Simulation summary

Y₂Fe₂Co₁₅ (R3̄m) by DFT (r2SCAN) -> worst-axis resistivity scaling figure of merit ρ0 × λ 18.0 ×10⁻¹⁶ Ω m², current spin polarization 80 %